InAlNAs [#160]; GGA-PBE; mean atomic volume: 18.0 Å^3/atom
GeBiSbSe₄, 2D form; HSE06@PBE; calculated band gap: 0.54 eV
AlB₃N₄ [#44]; DFT-LDA; mean atomic volume: 9.6 Å^3/atom
ZrTaNbN3 [C2/c], -0.5% uniaxial strain along [001]; CHGNet 0.3.0 (machine-learned potential); mean atomic volume: 11.3 Å^3/atom